vdW-DF-cx predicts that Co1 Fe1 Ga1 Hf1 (F-43m) has a N(E) within ~0.4 eV of E_F of 0.496 states/eV per atom.

r²SCAN predicts that Ti on the Al site in A15 Mo3Al (Pm-3n) (site fraction 1/8) has a N(E) within ~0.4 eV of E_F of 0.447 states/eV per atom.

HSE06 gives a neutral Au-on-In antisite (5-fold site) in BaAuIn3 (I4mm) (25-atom cell) a N(E) within ~0.4 eV of E_F of 0.393 states/eV per atom.

r²SCAN gives PdPtS4 (Fdd2) a N(E) within ~0.4 eV of E_F of 0.504 states/eV per atom.